Calculated properties

At the DD-RSH-CAM level, Nb on Mg's site in MgO in Fm-3m shows an emission width at 300 K (electron capture at charge +3) of 0.87 eV. According to DFT-PBEsol, a 6-atom Cu cluster on Ru(0001) (lowest form found, unreacted with the surface) (remark: the same calculation in r2SCAN+rVV10 missed its lab check) has a binding energy per atom against isolated adatoms (positive if bound) of 0.32 eV, an energy to detach one atom as an isolated adatom of 0.47 eV, an energy per atom relative to the bulk metal of 0.13 eV, a binding energy per atom against free atoms (positive if bound) of 3.94 eV, an energy to split into adsorbed clusters of 4 and 2 atoms of 0.73 eV and an energy to split into adsorbed clusters of 3 and 3 atoms of 0.67 eV.